- amorphous InGaZnO_x (In/Ga/Zn molar ratio 1/2/1), O atom (bonded to 1 In and 2 Ga; to 2 In and 2 Ga without the defect; 3.60 Å from the defect) at interstitial H (charge +1; as a hydroxyl; nearest metals Ga at 2.4 Å, Ga at 2.5 Å, Zn at 2.9 Å, In at 3.1 Å and Ga at 3.2 Å): HSE06 on r²SCAN geometries (remark: such values missed their lab check; a learned potential made the glass) electric quadrupole coupling constant C_Q of the O-17 nucleus 3.80 MHz
- the reaction CN* → C* + N* on Al/Co-terminated CoAl(110) precovered with 4.4 N per nm², 0.91 nm² cell: optB88-vdW//rev-vdW-DF2 (remark: the same calculation in rev-vdW-DF2 missed its lab check on clean surfaces' barriers; the program warned about an electronic state; the layer rearranges into a higher form than its reference, and a lower one may exist; the surface itself rearranges) reverse barrier referenced to the products adsorbed separately 0.93 eV
- gaseous PdMe2(PMe3)⁻, doublet, anion of: dimethyl(trimethylphosphine)palladium: ωB97X-D3(BJ) shortest center-to-ligand Pd-C distance 2.128 Å, longest Pd(center)–C(ligand) distance 2.164 Å, Pd–P distance 2.213 Å, C–Pd–C valence angle 93 degrees, narrowest C–Pd–P angle 91 degrees, largest angle subtended at Pd by C and P 176 degrees
- aqueous cleavage of the Si-Si bond of SiH2(NH2)-SiH3 (a cluster model of silicon-rich nitride) by water, associative mechanism in pure water, 3 extra explicit H2O, alternative to the lowest-energy path found: ωB97M-V/SMD//B3LYP-D4 (remark: this method missed its lab check) maximum Gibbs energy rise from the reactants or any minimum to a later transition state at 25 °C 72.0 kJ/mol
- the gas-phase dissociation Mo(vtms)(CO)5 → Mo(vtms)(CO)4 + CO, vtms: vinyltrimethylsilane: ωB97M-V//ωB97X-D3(BJ) (remark: not checked against measurements; a structure keeps a stray imaginary mode) dissociation energy at 0 K 1.20 eV
- surface-hydroxylated anatase TiO₂(001) (4.7 OH_t/nm²), C atom (in C6H18N3Ti; bonded to 3 H and N; one of 6 alike) of the adsorbed product of the step O-H* + Ti(NMe2)4 → O-Ti(NMe2)3* + HNMe2, coverage 0.78 × 10¹⁴ cm⁻²: HSE06 ΔSCF on r²SCAN+rVV10 geometries (remark: not checked against measurements; the real surface's full reconstruction is left out; the product may have lower forms) ΔBE(C 1s) referenced to C with 3 H neighbors and one N neighbor in gaseous Ti(NMe2)4, 8-atom average -0.19 eV
- polar orthorhombic (Pca21) HfO2 with Tb on 6.25% of the cation sites and compensating vacancies on 1.56% of the O sites, stress-free, one quasi-random Hf30Tb2O63 cell, single domain, axis 1 the long one and 3 along the polarization as counted from fluorite: HSE06 hybrid DFT (remark: not checked against measurements) e33 -1.25 C/m2, e31 -1.67 C/m2, e32 -1.37 C/m2, e15 -0.28 C/m2, e24 0.51 C/m2
- ordered Hf₀.₅Zr₀.₅O₂ (space group Pc), strontium at the hafnium position adjacent to tantalum at the hafnium position, polar orthorhombic phase, Hf and Zr in alternate (001) planes, charge 0, spin 1/2, about C1 symmetry, nucleus: Sr with 8 O at 2.32 to 3.05 Å, part of the defect, 2.33 Å from the atom with the most spin: HSE06 hybrid DFT (remark: this charge is never the stable one; the isotropic part lacks core polarization) smallest-magnitude principal value of the ⁸⁷Sr hyperfine tensor -12.3 MHz, strontium-87 hyperfine tensor eigenvalue with the middle absolute value -12.3 MHz, ⁸⁷Sr principal hyperfine coupling constant of largest magnitude -32.9 MHz
- clean rutile SnO₂ (110) surface, ordered monolayer of the phosphonic acid C7H9O3P (R-PO(OH)2 → RPO3H* + H*, R = benzyl, H* on a surface anion): BEEF-vdW on rev-vdW-DF2 geometries (remark: not checked against measurements; sensitive to the slab's thickness; a small difference, which magnifies errors; at one density or more, a proton has passed between the heads, so the equation gives their average form; at one density or more, protons moved, so the layer isn't quite the equation's product) grafting energy per additional molecule between grafting densities of 2.33 and 3.11 nm⁻² (negative = favourable) -1.6 eV
- wurtzite Al0.75Sc0.25N with P on 4.17% of the anion sites, stress-free, one quasi-random Al36Sc12P2N46 cell, uniform polarization reversal through the layered hexagonal structure: r2SCAN meta-GGA (remark: not checked against measurements) ferroelectric switching barrier 197.3 meV per formula unit, energy of the switched state relative to the initial state, with the dopant sites unchanged 37.4 meV per formula unit, c-axis spontaneous polarization, half the polarization change on switching 112.2 μC cm⁻²
- TiN/Al₀.₆₇Sc₀.₃₃N/TiN stack in short circuit ((0001)-oriented wurtzite film, Ti-terminated (111) electrodes), 8 cation planes thick, ordered alloy with zigzag chains of the rarer cation, rock-salt TiN strained to fit the film, single domain, with In in place of all the outermost cations at its top interface, polarized toward the top interface: LDA on r²SCAN+rVV10 geometries (remark: not checked against measurements; the electrode is strained by up to 5.6%; an interface reacted) Φn(top interface) − Φn(stoichiometric top interface) -0.65 eV
- oxygen interstitial close to the amorphous HfO₂/amorphous In₃GaZn₂O₈ interface, host: amorphous In₃GaZn₂O₈, depth from interface 2: 4.3 Å, coordination at charge +2: 2 In + 2 Zn, at charge -2: 3 In + 1 Zn: TASK (remark: one site in one model; the glass itself may hold the carrier; includes a wider rearrangement of the stack; the defect moves or rebonds away from this site; not converged with the cell's size; the same calculation in HSE06 missed its lab check) (+1/-2) charge transition level above the a-In₃GaZn₂O₈ VBM 0.40 eV
- a-In-Zn-O (cation ratio In:Zn = 2:1), O atom (bonded to 2 In and 2 Zn; 1.83 Å from the defect) at interstitial H (charge +1; as a hydroxyl; nearest metals In at 2.6 Å, In at 2.6 Å, In at 2.7 Å, Zn at 2.8 Å and Zn at 2.9 Å): LAK on r²SCAN geometries (remark: such values missed their lab check; a learned potential made the glass) electric quadrupole coupling constant C_Q of the O-17 nucleus -1.65 MHz
- unfunctionalized (101̄0) face of ZnO in the wurtzite structure, C atom (in C9H21O3Ti; bonded to H, O and 2 C; C-O 1.42 Å, C-C 1.52 Å) of the adsorbed product of the step Ti(OiPr)4 → Ti(OiPr)3* + OiPr*, coverage 0.75 × 10¹⁴ cm⁻²: PBEsol ΔSCF on r²SCAN+rVV10 geometries (remark: its lab check passed, but had no case like this; the product may have lower forms) C 1s binding energy (referenced to the vacuum level of the adsorbate-free surface, calibrated to one measured line) 292.35 eV
- fluorine-terminated bixbyite-type Y₂O₃(111) with a F surface density of 3.1 nm⁻², ligand transfer F* + TiCl4 → Cl* + TiFCl3, which hands Cl to a top Y atom (originally bonded to 3 O and 3 F), 1.94 nm² supercell: HSE06-D3(BJ)//r²SCAN+rVV10 (remark: not checked against measurements; the ligand ends on another atom) reaction energy ΔE = E(separated products) − E(separated reactants) -0.72 eV
- m-ZrO₂, niobium at the zirconium position adjacent to strontium at the zirconium position, charge 0, spin 1/2, about C1 symmetry, nucleus: O with 1 O at 2.09 Å and 4 Zr at 2.21 to 2.48 Å, 2.09 Å from the atom with the most spin: DD-PBE0 on HSE06 geometries (remark: this charge is never the stable one) isotropic ¹⁷O HFCC -74.2 MHz, ¹⁷O anisotropic HFCC A_aniso (A∥ = A_iso + 2A_aniso) -70.6 MHz, nuclear quadrupole coupling constant of ¹⁷O -6.59 MHz, spin density integrated over the atom's Voronoi cell 0.435 electrons